Computed values

Compound; Space group; Case; Functional; Remark; Relaxed ΔW_sep per Al atom (bulk-to-surface E_seg, negative if embrittling) [eV]; Relative change in relaxed W_sep vs. the pure crystal [%]
Ru; P63/mmc; cleavage through a sheet of Al on Ru sites in the (0001) plane, 15.79 Al per nm² or 1 per primitive cell of the plane, neutral cell, cut between atomic planes 2.13 Å apart; r2SCAN; this method missed its lab check; -0.22; -9.7